According to r2SCAN+rVV10, Nb₃Sn(111) (Pm3̄n)/RbLuO₂(101̄4) (R3̄m), lattice match 2 (remark: this method failed a lab check: work of separation) has a work per unit area to separate the interface into two free surfaces of 1.41 J m-2.

According to r2SCAN+rVV10, W(110) on a Mo₂C(101) substrate has a reversible work per unit area to separate the interface into two free surfaces of 4.85 J m-2, an adhesion energy Wad (capped at twice the metal's surface energy) of 4.85 J m-2, an angle of contact of 76.2 degrees and an interface distance d_int of 1.58 Å.

At the r2SCAN+rVV10 level, Cu(111) (Fm3̄m)/TiRe(100) (Pm3̄m), lattice match 3 shows a work per unit area to separate the interface into two free surfaces of 4.15 J m-2, a smallest cross-interface atomic separation of 2.53 Å and an interfacial contact potential of 0.269 eV.

At the r2SCAN+rVV10 level, TaTe₄(100) (P4/mcc)/PtTe₂(0001) (P3̄m1) shows a work per unit area to separate the interface into two free surfaces of 0.372 J m-2, a smallest cross-interface atomic separation of 3.38 Å and an interfacial contact potential of 0.106 eV.

At the r2SCAN+rVV10 level, IrGe(001) (Pnma)/Cu(111) (Fm3̄m), lattice match 2 shows a work per unit area to separate the interface into two free surfaces of 2.82 J m-2, a smallest cross-interface atomic separation of 2.31 Å and an interfacial contact potential of -0.165 eV.

According to r2SCAN+rVV10, P6/mmm SrAg5(0001) on P-6m2 LiPd(0001) has a work per unit area to separate the interface into two free surfaces of 2.43 J m-2, a smallest cross-interface atomic separation of 2.61 Å and an interfacial contact potential of -1.61 eV.

According to r2SCAN+rVV10, Al₃Sc(111) on a LaScO₃(100) substrate (remark: this method failed a lab check: a work of adhesion's change between two substrates) has a reversible work per unit area to separate the interface into two free surfaces of 1.28 J m-2, an adhesion energy Wad (capped at twice the metal's surface energy) of 1.28 J m-2 and an angle of contact of 98.4 degrees.

At the r2SCAN+rVV10 level, MgAl₂C₂(0001) (P3̄m1)/Pr₂O₂Te(101) (I4/mmm) shows a work per unit area to separate the interface into two free surfaces of 0.791 J m-2, a smallest cross-interface atomic separation of 1.82 Å and an interface dipole potential of 1.70 eV.